Calculated properties

DFT-r2SCAN gives monoclinic Hf1 P4 Sb4 Sc1 Zr6 [Cm] a mean Hf–neighbor distance (3 nearest neighbors) of 2.585 angstrom and a mean Sc–neighbor distance (3 nearest neighbors) of 2.616 angstrom.